Calculated properties

Task: estimate the optB88-vdW result for BiLa2Te [R-3m, rhombohedral].
Answer: density of states within about 0.2 eV of the Fermi level 0.448 states/eV per atom and mean Fermi velocity 6.247 10⁵ m/s

Task: estimate the PET-OMat-S (machine-learned potential) result for Mo replacing Ti in GaZn2Ir4Ti [P4/mmm, tetragonal] (sublattice concentration 1/4).
Answer: substitution energy 2.49 eV

Q: What does TM give for CuFrAs [C2/m, monoclinic]?
A: The density of states within about 0.2 eV of the Fermi level is 0.653 states/eV per atom.

Q: What does PBEsol give for HgCdS2 [I-42d, tetragonal]?
A: The formation energy is -0.42 eV per atom.

Task: estimate the PBEsol result for the (100) surface of SnGeSSe [Pmmn] (9.9 Å film).
Answer: mean distance to the nearest neighbour 2.625 Å, distance between the film's outermost nuclei 7.963 Å and shortest distance between two atoms 2.481 Å

Task: estimate the r2SCAN result for Hf replacing Ti (site 4 of 4) in Ti8CN4 [P-4m2, tetragonal] (sublattice concentration 1/16).
Answer: lattice constant a 4.219 Å, lattice constant c 8.666 Å, mean distance from the doped site to its 3 nearest neighbours 2.177 Å and change in volume per atom 1.550 %

Task: estimate the PBEsol result for In2Co3O8 [C2/m, monoclinic].
Answer: bulk modulus 191 GPa

Q: What does EV93 give for the (11-20) Al2Cu4Ni surface [R3m, rhombohedral] (5.3-Å-thick slab)?
A: The work function is 3.72 eV.

Q: What does r2SCAN+rVV10 give for a neutral La monovacancy in AlVLa3S7 [P6_3, hexagonal] (24-site supercell) (remark: not the ground state)?
A: The net spin moment of the cell is 3 μB and the largest spin moment on one atom is 1.576 μB.

Q: What does PBEsol+DMFT give for Ni2PtFe3 [P4/mmm, tetragonal]?
A: The largest lasting moment of a d shell in the paramagnet is 2.465 μB and the largest instantaneous moment of a d shell is 2.728 μB.

Task: estimate the AM05 result for a neutral Ta-on-Nb antisite in NbTa4CN4 [P3m1, trigonal] (40-atom supercell, referenced to the pure elements) (remark: doubtful: it includes the strain energy of another functional's geometry).
Answer: formation energy -0.04 eV

Task: estimate the rMS-RPBEl result for the (001) Ti5CN4 surface [I4/mmm, tetragonal] (10.6-Å-thick slab).
Answer: density of states within about 0.2 eV of the Fermi level 0.502 states/eV per atom

Task: estimate the vdW-DF-C09 result for the (001) Ag8Rh surface [I4/mmm, tetragonal] (4.1-Å-thick slab).
Answer: work function 4.56 eV

Q: What does HSE06 give for Bi2CaSrO6 [R3, rhombohedral] (remark: doubtful: the cell and its end members may not have kept one structure)?
A: The energy of mixing from SrBiO3 and CaBiO3 in the R-3 structure is 3.952 meV/atom.

Q: What does r2SCAN give for the (001) InBa2O4 surface [I4/mmm, tetragonal] (19.8-Å-thick slab)?
A: The surface energy is 0.57 J/m².

Q: What does SCAN+rVV10 give for a neutral interstitial H atom in GaV5B2 [I4/mcm, tetragonal] (32-atom supercell, referenced to the pure elements) (remark: doubtful: it includes the strain energy of another functional's geometry)?
A: The formation energy is -1.04 eV.

Q: What does MACE-MPA-0 (machine-learned potential) give for Pb replacing Nb in rock-salt NbC [Fm-3m, cubic] (sublattice concentration 1/16)?
A: The substitution energy is 6.21 eV.

Task: estimate the vdW-DF3-opt2 result for the (100) Cu2O surface [Cmcm, orthorhombic] (3.7-Å-thick slab) (remark: doubtful: it includes the strain energy of another functional's geometry).
Answer: surface energy 0.70 J/m²

Task: estimate the r2SCAN result for the (110) ZnRu5Nb4 surface [P4/mmm, tetragonal] (8.9-Å-thick slab).
Answer: mean distance to the nearest neighbour 2.580 Å, distance between the film's outermost nuclei 7.133 Å and shortest distance between two atoms 2.459 Å

Q: What does r2SCAN give for Ge replacing Sb in Pt7MgSb2P2 [C2/m, monoclinic] (sublattice concentration 1/8)?
A: The lattice constant a is 5.469 Å, the lattice constant b is 5.468 Å, the lattice constant c is 14.81 Å, the mean distance from the doped site to its 5 nearest neighbours is 2.658 Å and the change in volume per atom is -0.562 %.

Q: What does vdW-DF2 give for a neutral I vacancy in KSrBrI2 [Cmcm] (30-atom cell, from the pure elements) (remark: doubtful: it includes the strain energy of another functional's geometry)?
A: The formation energy is 3.94 eV.

Task: estimate the PBEsol result for AlIn2PAs2 [P-3m1, trigonal].
Answer: density of states within about 0.4 eV of the Fermi level 0.443 states/eV per atom

Q: What does TM give for the (11-20) GaInTe surface [P3m1, trigonal] (8.3-Å-thick slab) (remark: doubtful: it includes the strain energy of another functional's geometry)?
A: The surface energy is 0.43 J/m².

Q: What does r2SCAN give for a neutral Se-on-Mo antisite (site 1 of 3) in SnMo3S6Se2 [P3m1, trigonal] (36-site supercell)?
A: The density of states within about 0.4 eV of the Fermi level is 0.112 states/eV per atom.

Q: What does r2SCAN give for Nb replacing In in InSb (sublattice concentration 1/16)?
A: The lattice constant a is 6.545 Å, the mean distance from the doped site to its 4 nearest neighbours is 2.765 Å and the change in volume per atom is -0.564 %.

Task: estimate the PBEsol result for the (11-20) In3AgLa2 surface [P3m1, trigonal] (4.9-Å-thick slab).
Answer: work function 3.76 eV

Task: estimate the r2SCAN+SOC result for In substituting for Al in MoSi2-type Au2Al [I4/mmm] (1 in 9) (remark: doubtful: it includes the strain energy of another functional's geometry).
Answer: substitution energy 0.86 eV

Task: estimate the MGGAC result for CrIr8 [I4/mmm].
Answer: density of states within about 0.4 eV of the Fermi level 0.826 states/eV per atom

Task: estimate the PBEsol result for a neutral N monovacancy (site 4 of 6) in Ga5In3N8 [Cm, monoclinic] (32-atom supercell, referenced to the pure elements).
Answer: formation energy 2.30 eV

Q: What does PBEsol give for WAs [Pnma, orthorhombic]?
A: The volume is 16.0 Å³ per atom.

Task: estimate the r2SCAN+rVV10 result for Sb replacing Se (next to 4 Cu) in Cu4TeSe5 [Pmmn, orthorhombic] (sublattice concentration 1/20).
Answer: density of states within about 0.4 eV of the Fermi level 0.540 states/eV per atom

Task: estimate the r2SCAN+rVV10 result for Br substituting for Ni (site 2 of 2) in BaNi4O8 [R-3m] (1 in 8).
Answer: density of states within about 0.4 eV of the Fermi level 0.373 states/eV per atom, spin polarisation near the Fermi level 35.50 %, net spin moment of the cell 5.245 μB and largest spin moment on one atom 1.648 μB